DFT results

We ran DFT-r2SCAN on an As substitutional on O in tetragonal ZrO₂ and found that its nearest-neighbour As–Zr distance, charge state -1 is 2.44 Å and its displacement of As from the lattice site in charge state -1 is 0.40 Å.